Calculated properties

Q: What does r2SCAN+rVV10 give for cubic CdCm2Se4 (space group Fd-3m)?
A: The average volume per atom is 29.7 Å3/atom.

Task: estimate the DFT (PBEsol) result for La2Pt2O7 (space group Fd-3m).
Answer: average volume per atom 13.1 Å3/atom

Q: What does r2SCAN+rVV10 give for La4Pt2ThTe8 (space group I-4)?
A: The density is 7.82 g/cm3, the ΔE vs. competing phases is 69 meV atom⁻¹ and the cohesion energy is 5.23 eV per atom.

Q: What does r2SCANh give for Ag11Hg6Ge6SbS24 (space group P1)?
A: The net magnetization is 0.00 μ_B/atom.

Task: estimate the DFT (r2SCAN) result for orthorhombic Sc2ZrCo (space group Pnma).
Answer: density 4.94 g/cm3, ΔE vs. competing phases 49 meV atom⁻¹, cohesion energy 4.74 eV per atom and DOS at the Fermi level 1.02 per eV per atom

Task: estimate the DFT (r2SCAN) result for hexagonal BPH (space group P6_3mc).
Answer: calculated band gap 2.46 eV

Q: What does DFT (r2SCAN) give for the (0001) surface of FeCo2Pd6 (space group P-31m)?
A: The electron work function is 4.61 eV.

Task: estimate the r2SCAN+D4 result for monoclinic Sc4Hf3S12 (space group C2/m).
Answer: calculated band gap 1.56 eV

Q: What does DFT (r2SCAN) give for Ga4Al12SiAs15 (space group I-43m)?
A: The bulk modulus is 74 GPa.

Task: estimate the DFT (r2SCAN) result for the (001) surface plane of orthorhombic MoGeSi (space group Cmcm) (remark: on (001), with the saddle 0.36 eV below the gas).
Answer: energy barrier for dissociating gaseous H2 on the surface (r²SCAN) 0 eV

Q: What does r2SCAN+rVV10 give for corundum-type In2O3 (space group R-3c)?
A: The G is 69 GPa and the Young's modulus of elasticity is 183 GPa.
As measured, In2O3 (phase not stated) has a Young's modulus of 160.03 GPa (film, 298 K, crystallised by plasma bombardment at -800 V bias, on glass, 30 nm indentation depth, nanoindentation).

Task: estimate the hybrid DFT (HSE06) result for rhombohedral Ga2O3 (space group R-3m).
Answer: calculated band gap 2.51 eV
Measurements on Ga2O3 (β, C2/m) find a band gap of 4.8 eV (298 K).